{"compound": "Fe5(PO4)4", "space_group": "P-1", "method": "HSE06", "calculated smallest direct gap [eV]": 1.64}